With r2SCAN, we obtain for ScHfCu2Ge2 (P3m1) an average interband ε₂ between 800 and 2500 nm of 18.
Calculations on tetragonal LaIrAsF (P4/nmm) with r2SCAN yield a reflectivity for light of wavelength 450 nm of 44 %, a reflectivity for light of wavelength 550 nm of 44 %, a reflectivity for light of wavelength 633 nm of 45 % and a reflectivity for light of wavelength 650 nm of 44 %.
Calculations on orthorhombic Gd₂SnS₅ (Pbam) with r2SCAN yield a C44 of 56.3 GPa, a C55 of 44.2 GPa and a C66 of 38.9 GPa.
Calculations on Sc2VFe5B2 (P4/mbm) with r2SCAN yield an electronic DOS at the Fermi energy of 0.58 per eV per atom.
Calculations on triclinic C₂₂H₁₂Br₄FeO₂S₁₆ (P1) with r2SCAN+rVV10 yield a local magnetic moment on Fe of 3.75 Bohr magnetons.
With r2SCAN, we obtain for monoclinic Y₂Pd₂Al₃ (C2/m) a mean atomic volume of 19.4 Å³ per atom.
Calculations on tetragonal Rb₃Ca₂Br₆F (I4/mmm) with r2SCAN+rVV10 yield a first-neighbor distance r(Ca–F) of 2.15 angstrom, a first-neighbor distance r(Ca–Br) of 2.84 angstrom and a first-neighbor distance r(Rb–Br) of 3.32 angstrom.
Calculations on tetragonal Ca₂PtCu₃Ge₄ (P4̄m2) with r2SCAN yield a maximum ρλ over the transport axes of 21.8 ×10⁻¹⁶ Ω m².
With r2SCAN, we obtain for orthorhombic BaRhIn₄ (Pmma) an interband part of Im ε(ω) at a photon energy of 0.5 eV of 33, an interband part of Im ε(ω) at a photon energy of 0.75 eV of 24, an interband part of Im ε(ω) at a photon energy of 1 eV of 28, an interband part of Im ε(ω) at a photon energy of 1.25 eV of 38, an interband part of Im ε(ω) at a photon energy of 1.5 eV of 36 and an interband part of Im ε(ω) at a photon energy of 2 eV of 24.
With r2SCAN, we obtain for La2Pd5P2 (P4/mmm) an average Bader charge of La of 1.59 e, an average Bader charge of Pd of -0.44 e and an average Bader charge of P of -0.49 e.
With r2SCAN+rVV10, we obtain for Ba8Au2O (C2/m) a magnetic moment of 0.16 μ_B/atom.
With r2SCAN, we obtain for orthorhombic Na₄AuSn (Fmmm) a L* of 72, a CIELAB a* (+ red, − green) of 3, a CIELAB b* of -16 and a CIELAB chroma C* of 16.
Calculations on hexagonal TiNbCP (P6̄m2) with r2SCAN yield a free-carrier plasma energy without interband screening of 2.38 eV, a minimum unscreened plasma energy over polarizations of 2.05 eV, a lowest plasmon energy of 21.26 eV, a solar absorptivity of the opaque material of 45 %, a visible light transmittance of a 10 nm film of 22 % and a hyperbolic spectral bandwidth Δ(ħω) of 0.00 eV.
With r2SCAN+rVV10, we obtain for Sn-119 Moessbauer spectrometry of tetragonal BaSnSe₂F (P4/nmm) a tin isomer shift referenced to SnO₂ or CaSnO₃ of 2.69 mm/s, a tin quadrupole splitting Δ of 1.61 mm/s, a Vzz(Sn) of -19.4 ×10²¹ V/m² and an asymmetry parameter η of the Sn EFG tensor of 0.00.
With r2SCAN+rVV10, we obtain for Rb2LaPuTe4 (P2/m) a magnitude of ms(Pu) with SOC of 4.80 Bohr magnetons and a net spin moment with SOC of 4.87 μB per formula unit.
Calculations on Pd2AgSb (Fm-3m) with r2SCAN yield a first-neighbor distance r(Pd–Ag) of 2.81 angstrom and a first-neighbor distance r(Pd–Sb) of 2.81 angstrom.